Computed values

ZnHgSeTe in R3m, (11-20) surface, 8.6 Å film; PBEsol; valence band maximum below the vacuum level: 5.27 eV
ordered Mg₀.₈Cd₀.₂O (010) in Immm, 8.6 Å thick film; LDA; valence band maximum below the vacuum level: 5.26 eV